Calculated properties

GGA-PBEsol predicts that a neutral O vacancy defect in pyrolusite (MnO$_2$) (24-atom host supercell) has a DOS within ~0.4 eV of E$_F$ of 0.329 states/eV per atom, a spin polarization P close to the Fermi level of -4.27 %, a net magnetic moment of the simulation cell (spin only) of 0.172 μB and a maximum spin magnetic moment on a single atom of 2.987 μB.
r²SCAN gives a neutral Hf vacancy defect (site 2 of 4) in Hf$_8$C$_3$N$_5$ (P-1) (32-atom host supercell) a DOS within ~0.4 eV of E$_F$ of 0.250 states/eV per atom.
GGA-PBEsol gives Pt$_3$NiSi$_4$ (Cmc2$_1$) a DOS within ~0.4 eV of E$_F$ of 0.259 states/eV per atom.
PBE+D3(BJ) predicts that As substituting for Pb in Ag5Pb2O6 (P-31m) (16.7% As) has a DOS within ~0.4 eV of E$_F$ of 0.142 states/eV per atom.